triclinic CuGa₂Se₃S (space group P1) by r2SCAN meta-GGA → saturation magnetization 0.031 T, P(EF) -27 %
CaPdAs (space group I41md) by r2SCAN meta-GGA (remark: metallic, and in good metals electrons carry most of the heat) → Pugh ratio (K/G) 2.77, longitudinal sound velocity vL 4.59 km s⁻¹, transverse wave speed cT 2.27 km s⁻¹, average speed of sound 2.55 km s⁻¹, Debye temperature (ΘD) 273 K, κph,min 0.66 W/(m K)
monoclinic ThSe₂Cl₂ (space group C2/m) by r2SCAN+rVV10 shifted to the HSE06 gap → refractive index (589 nm, 52° from c) 2.19, refractive index along the b axis at 589 nm 2.23, 589 nm refractive index along an indicatrix axis inclined at 31° to a 2.64
trigonal Ba₂NiCu₃Si₂ (space group P3m1) by r2SCAN meta-GGA → mean net atomic charge of Ba from Bader analysis 1.15 e, mean net atomic charge of Ni from Bader analysis -0.50 e, mean net atomic charge of Cu from Bader analysis -0.32 e, mean net atomic charge of Si from Bader analysis -0.41 e